Relaxed structures from a DFT study of an ordered monolayer of the thiol C6H6S (R-SH → RS* + ½ H2, R = phenyl) on bare CoSi2(111), ending in a Si-Co-Si trilayer

They can include metastable forms, forms that only their symmetry keeps from distorting, and reference structures, such as a clean host or a free molecule. Many lattices were held, and may come from another functional. Learned potentials proposed many of the starting structures, and made any amorphous part.

A slab (12 C, 12 Co, 10 H, 2 S and 24 Si atoms), relaxed in rev-vdW-DF2 with the first 12 atoms held:
60
Lattice="3.7529 6.5001 0 -3.7529 6.5001 0 0 0 36" pbc="T T F"
Si 0 0 1
Si -1.876 3.25 1
Si 1.877 3.25 1
Si 0 6.5 1
Co 0 2.167 1.766
Co -1.877 5.417 1.766
Co 1.876 5.417 1.766
Co 0 8.667 1.766
Si 0 4.333 2.532
Si -1.877 7.583 2.532
Si 1.876 7.583 2.532
Si 0 10.834 2.532
Si 1.884 5.406 4.036
Si 0.007 8.656 4.037
Si 0.012 2.165 4.056
Si -1.866 5.415 4.055
Co 0.021 4.344 4.912
Co -1.856 7.594 4.912
Co 1.869 7.57 4.87
Co -0.008 10.819 4.869
Si -1.869 3.251 5.675
Si 1.877 3.253 5.745
Si -3.746 6.5 5.673
Si 0.001 6.504 5.746
Si 0.041 4.343 7.223
Si -1.834 7.593 7.223
Si 1.886 7.555 7.152
Si 0.009 10.804 7.151
Co -1.861 3.249 7.989
Co -3.738 6.499 7.988
Co 1.882 3.265 8.159
Co 0.006 6.515 8.159
Si -0.067 2.142 8.63
Si -1.944 5.392 8.631
Si 1.962 5.441 8.692
Si 0.086 8.691 8.692
S 0.509 5.793 10.353
S -1.368 9.043 10.352
H 3.202 6.941 10.881
H 1.325 10.194 10.88
C 1.16 6.905 11.598
C -0.717 10.154 11.597
C 2.513 7.249 11.671
C 0.636 10.501 11.671
H 1.108 3.726 12.579
C 2.167 3.99 12.647
H -0.767 6.978 12.581
C 0.292 7.241 12.648
C -0.762 1.427 12.793
H 0.304 1.667 12.85
C -2.64 4.679 12.793
H -1.575 4.921 12.849
C 2.658 4.655 13.77
C 0.783 7.906 13.77
C 2.135 8.252 13.846
C 0.256 11.502 13.846
H 1.974 4.924 14.579
H 0.1 8.176 14.579
H -1.236 2.278 14.725
H -3.115 5.527 14.725

A slab (12 C, 12 Co, 10 H, 2 S and 24 Si atoms), relaxed in rev-vdW-DF2 with the first 12 atoms held:
60
Lattice="-7.5057 0 0 0 -6.5001 0 0 0 36" pbc="T T F"
Si -5.629 -3.25 1
Si -1.876 -3.25 1
Si -3.753 0 1
Si 0 0 1
Co -3.753 -4.333 1.766
Co 0 -4.333 1.766
Co -5.629 -1.083 1.766
Co -1.877 -1.083 1.766
Si -5.629 -5.417 2.532
Si -1.877 -5.417 2.532
Si -3.753 -2.167 2.532
Si 0 -2.167 2.532
Si -0.001 -4.355 4.043
Si -3.749 -4.322 4.04
Si -5.632 -1.105 4.045
Si -1.877 -1.058 4.03
Co -5.61 -5.44 4.867
Co -1.893 -5.402 4.915
Co -3.721 -2.152 4.912
Co -0.035 -2.185 4.869
Si -5.632 -3.255 5.624
Si -3.743 -6.495 5.746
Si -0.003 -0.011 5.675
Si -1.881 -3.258 5.759
Si -5.613 -5.44 7.152
Si -1.894 -5.376 7.218
Si -0.04 -2.19 7.167
Si -3.706 -2.116 7.214
Co -5.619 -3.238 7.895
Co -0.003 -0.007 7.984
Co -1.875 -3.293 8.24
Co -3.75 -0.014 8.171
Si -7.411 -4.38 8.611
Si -5.692 -1.142 8.59
Si -3.839 -4.295 8.657
Si -1.812 -1.045 8.708
S -4.288 -5.715 10.331
S -2.3 -2.47 10.373
H -1.267 -5.677 10.538
H -6.788 -2.557 10.476
C -1.72 -5.716 11.531
C -7.203 -2.542 11.484
C -3.11 -5.74 11.673
C -1.08 -2.514 11.679
H -5.261 -2.581 12.41
H -7.323 -5.73 12.526
C -6.342 -2.561 12.583
C -0.903 -5.747 12.659
C -3.683 -5.792 12.955
C -1.605 -2.512 12.977
H -4.771 -5.816 13.064
H -2.688 -2.494 13.127
C -1.466 -5.793 13.934
C -6.861 -2.559 13.881
C -2.856 -5.812 14.08
C -0.74 -2.537 14.07
H -6.188 -2.58 14.742
H -0.822 -5.816 14.816
H -3.305 -5.85 15.075
H -1.156 -2.541 15.081

A slab (12 C, 12 Co, 10 H, 2 S and 24 Si atoms), relaxed in rev-vdW-DF2 with the first 12 atoms held:
60
Lattice="3.7529 6.5001 0 -3.7529 6.5001 0 0 0 36" pbc="T T F"
Si 0 0 1
Si -1.876 3.25 1
Si 1.877 3.25 1
Si 0 6.5 1
Co 0 2.167 1.766
Co -1.877 5.417 1.766
Co 1.876 5.417 1.766
Co 0 8.667 1.766
Si 0 4.333 2.532
Si -1.877 7.583 2.532
Si 1.876 7.583 2.532
Si 0 10.834 2.532
Si 0.003 2.168 4.041
Si 1.876 5.402 4.048
Si -0.011 8.676 4.045
Si -1.871 5.407 4.068
Co 1.867 7.585 4.841
Co 0.03 4.307 4.917
Co -1.877 7.614 4.887
Co -0.017 10.827 4.902
Si 0 0.013 5.598
Si -0.004 6.506 5.574
Si 1.874 9.754 5.637
Si -1.856 9.743 5.773
Si 1.858 7.607 7.128
Si 0.059 4.256 7.231
Si -1.864 7.615 7.212
Si -0.023 10.803 7.218
Co -0.007 6.448 7.84
Co 3.738 6.507 7.869
Co 1.873 9.739 7.931
Co -1.807 9.694 8.28
Si -0.049 2.113 8.644
Si -1.89 5.408 8.556
Si 1.862 5.523 8.612
Si 0.112 8.531 8.764
S 2.404 4.233 10.309
H -2.037 7.498 10.389
H -0.616 4.081 10.581
S 0.859 8.116 10.811
C -1.784 7.391 11.445
C -0.135 4.078 11.561
C 1.253 4.171 11.673
C -0.471 7.616 11.876
H -0.058 0.424 11.999
C -2.788 7.075 12.361
H -1.996 3.896 12.615
C -0.911 3.968 12.714
C 1.867 4.17 12.935
H -0.797 10.737 13.009
C -0.168 7.495 13.244
H 0.859 7.656 13.588
C -2.489 6.972 13.72
C -0.306 3.946 13.972
C 1.082 4.051 14.081
C -1.174 7.176 14.153
H -3.276 6.737 14.441
H -0.92 3.852 14.872
H 1.564 4.029 15.061
H -0.927 7.085 15.214

A slab (12 C, 15 Co, 10 H, 2 S and 30 Si atoms), relaxed in rev-vdW-DF2 with the first 15 atoms held:
69
Lattice="-9.3821 3.2501 0 0 -6.5001 0 0 0 36" pbc="T T F"
Si -5.629 -3.25 1
Si -1.876 -3.25 1
Si -7.506 0 1
Si -3.753 0 1
Si 0 0 1
Co -3.753 -4.333 1.766
Co 0 -4.333 1.766
Co -5.629 -1.083 1.766
Co -1.877 -1.083 1.766
Co -7.506 2.167 1.766
Si -1.877 -5.417 2.532
Si -7.506 -2.167 2.532
Si -3.753 -2.167 2.532
Si 0 -2.167 2.532
Si -5.629 1.083 2.532
Si -3.733 -4.358 4.047
Si -1.891 -1.113 4.043
Si -7.491 2.161 4.033
Si -9.359 -1.082 4.056
Si -5.641 -1.089 4.051
Co -1.847 -5.447 4.873
Co -7.503 -2.192 4.936
Co -3.779 -2.191 4.884
Co -9.369 1.108 4.883
Co -5.624 1.1 4.886
Si -1.875 -3.256 5.648
Si -7.498 0.003 5.696
Si -3.749 -0.013 5.68
Si -9.37 -3.251 5.762
Si -5.637 -3.252 5.764
Si -1.829 -5.464 7.165
Si -3.778 -2.204 7.191
Si -0.002 -2.141 7.183
Si -5.585 1.097 7.176
Si -7.504 -2.218 7.262
Co -1.87 -3.278 7.938
Co -7.504 -0.014 8
Co -3.741 -0.008 8.003
Co -5.636 -3.268 8.211
Co -0.039 -0.001 8.231
Si -5.638 -1.002 8.647
Si -3.636 -4.395 8.735
Si -0.025 -4.246 8.659
Si -1.965 -1.157 8.667
Si -7.489 2.069 8.719
S -4.731 -3.31 10.359
S -8.642 2.989 10.397
H -4.292 0.309 11.002
H -7.869 0.272 11.216
C -0.116 -1.556 11.29
C -5.375 -4.417 11.61
H -1.871 -0.314 11.573
C -8.884 0.468 11.565
C -4.956 0.754 11.748
C -1.409 -1.288 11.766
C -0.201 -3.753 12.293
H -6.544 -2.807 12.461
C -2.09 -2.261 12.499
H -9.104 -1.464 12.497
C -6.221 -3.845 12.574
C -1.495 -3.502 12.749
C -5.392 0.007 12.846
H -3.095 -2.053 12.87
H -5.064 -1.031 12.948
H -2.041 -4.266 13.308
C -6.647 1.899 13.666
C -6.233 0.572 13.806
H -7.313 2.349 14.407
H -6.569 -0.02 14.66

A slab (12 C, 15 Co, 10 H, 2 S and 30 Si atoms), relaxed in rev-vdW-DF2 with the first 15 atoms held:
69
Lattice="-9.3821 3.2501 0 0 -6.5001 0 0 0 36" pbc="T T F"
Si -5.629 -3.25 1
Si -1.876 -3.25 1
Si -7.506 0 1
Si -3.753 0 1
Si 0 0 1
Co -3.753 -4.333 1.766
Co 0 -4.333 1.766
Co -5.629 -1.083 1.766
Co -1.877 -1.083 1.766
Co -7.506 2.167 1.766
Si -1.877 -5.417 2.532
Si -7.506 -2.167 2.532
Si -3.753 -2.167 2.532
Si 0 -2.167 2.532
Si -5.629 1.083 2.532
Si -1.861 -1.075 4.042
Si -3.744 -4.308 4.055
Si -0.027 -4.35 4.053
Si -5.63 -1.093 4.05
Si -7.492 2.139 4.055
Co -7.524 -2.189 4.849
Co -1.909 -5.415 4.91
Co -3.732 -2.129 4.882
Co -9.372 1.075 4.87
Co -5.6 1.069 4.908
Si -5.624 -3.238 5.607
Si -7.503 -0.01 5.633
Si -1.873 -3.237 5.696
Si -0.017 -0.008 5.662
Si -3.746 0.012 5.779
Si -1.912 -5.424 7.23
Si -7.526 -2.185 7.152
Si -3.737 -2.102 7.185
Si -9.375 1.079 7.19
Si -5.596 1.06 7.242
Co -5.623 -3.261 7.881
Co -7.503 -0.015 7.916
Co -0.003 -6.49 7.96
Co -1.889 -3.251 8.007
Co -3.751 -0.027 8.241
Si -5.697 -1.174 8.614
Si -0.002 -4.334 8.662
Si -3.767 -4.213 8.718
Si -1.804 -1.134 8.703
Si -7.489 2.186 8.716
S -4.005 0.825 10.371
H -7.507 -2.011 10.753
S -7.563 1.554 10.832
H -2.055 -3.615 11.201
C -2.515 0.776 11.36
C -6.801 -2.36 11.513
C -1.779 -4.571 11.651
H -2.766 -1.344 11.716
C -6.661 -3.732 11.76
C -2.165 -0.456 11.931
H -6.207 -0.379 12.038
C -6.081 -1.437 12.27
C -0.675 -4.661 12.505
H -0.075 -3.769 12.703
C -5.811 -4.157 12.795
C -1.074 -0.527 12.798
H -5.696 1.28 13.008
C -0.325 -5.883 13.082
H -0.807 -1.486 13.248
C -5.228 -1.86 13.291
C -5.103 -3.226 13.557
H -8.84 -2.696 13.743
H -4.662 -1.13 13.876
H -4.443 -3.576 14.354

A slab (12 C, 15 Co, 10 H, 2 S and 30 Si atoms), relaxed in rev-vdW-DF2 with the first 15 atoms held:
69
Lattice="-9.3821 3.2501 0 0 -6.5001 0 0 0 36" pbc="T T F"
Si -5.629 -3.25 1
Si -1.876 -3.25 1
Si -7.506 0 1
Si -3.753 0 1
Si 0 0 1
Co -3.753 -4.333 1.766
Co 0 -4.333 1.766
Co -5.629 -1.083 1.766
Co -1.877 -1.083 1.766
Co -7.506 2.167 1.766
Si -1.877 -5.417 2.532
Si -7.506 -2.167 2.532
Si -3.753 -2.167 2.532
Si 0 -2.167 2.532
Si -5.629 1.083 2.532
Si -3.778 -4.349 4.045
Si -9.365 -1.08 4.035
Si -5.602 -1.093 4.042
Si -7.513 2.178 4.049
Si -1.856 -1.077 4.058
Co -1.874 -5.393 4.866
Co -3.727 -2.181 4.884
Co -7.483 -2.132 4.885
Co -9.37 1.066 4.928
Co -5.667 1.065 4.89
Si -9.369 -3.232 5.64
Si -3.764 0.002 5.647
Si -5.623 -3.258 5.683
Si -1.863 -3.243 5.733
Si -7.509 0.009 5.78
Si -1.9 -5.348 7.154
Si -3.686 -2.204 7.181
Si -0.003 -2.185 7.241
Si -7.464 -2.125 7.186
Si -5.649 1.054 7.205
Co -9.381 -3.241 7.917
Co -3.748 -0.017 7.943
Co -5.604 -3.252 7.993
Co -1.873 -3.261 8.217
Co -7.526 0.018 8.269
Si -0.005 -4.437 8.641
Si -7.517 2.27 8.635
Si -3.81 -4.405 8.688
Si -5.51 -1.155 8.726
Si -1.88 -0.935 8.679
S -1.559 -2.375 10.325
S -6.695 -0.296 10.409
H -5.932 -3.09 11.053
C -7.503 -1.622 11.312
H -3.306 -0.252 11.349
C -6.908 -2.876 11.49
C -2.908 -2.371 11.498
H -2.721 -4.498 11.84
H -9.175 -0.344 11.809
C -8.732 -1.337 11.923
C -3.507 -1.173 11.903
C -7.568 -3.85 12.25
C -3.188 -3.568 12.175
H -7.096 1.674 12.384
C 0.001 -5.567 12.677
C -8.808 2.918 12.828
C -4.366 -1.174 13.006
H -0.953 -5.334 13.156
C -4.033 -3.552 13.285
H -4.849 -0.242 13.31
H -9.322 2.15 13.412
C -4.618 -2.354 13.707
H -4.237 -4.481 13.822
H -5.289 -2.347 14.568
